Calculated properties

SiCl4* on Si-precovered Ni-terminated δ-Ni2Si(100) (cell axes ordered b < a < c, 13.4 Si per nm²), 1.05 nm² cell | optB88-vdW//rev-vdW-DF2 (remark: the same calculation in rev-vdW-DF2 missed its lab check on clean surfaces) | ΔE_ads (negative for stable adsorption): -0.55 eV
reaction Ti(N(CH3)2)2(Cp)* → Ti(N(CH3)2)2* + (Cp)* on Si/Ti-terminated C54-TiSi2(131) (axes a < b < c) | optB88-vdW//rev-vdW-DF2 (remark: this method puts whole depositions too far uphill) | reaction energy with each species adsorbed separately: -0.68 eV
cubic AlNi (Pm-3m), Ir diffusing by the vacancy mechanism, starting from Ir on Al's site and a vacancy of Al, whose lowest pair has Ir moved to Ni's site, rich limits set by the pure elements or spontaneous vacancies, ignoring other compounds | RPBE on r2SCAN geometries (remark: the same calculation in r2SCAN missed its lab check; a lower, disordered structure isn't counted; an upper bound; diffusion in real samples may be far faster) | activation energy of diffusion with equilibrium vacancies, Ni-rich: 2.43 eV | activation energy of diffusion with equilibrium vacancies, Al-rich: 3.47 eV
NH2 adsorbed on the Ru(10-15) surface precovered with 8.9 × 10^14 NH/cm², 1.35 nm² cell | rev-vdW-DF2 (remark: this method missed its lab check on clean surfaces) | ΔEf [NH3(g)/H2(g) reference]: -0.70 eV | change in E_ads with respect to the pristine surface (positive = less strongly bound): 0.58 eV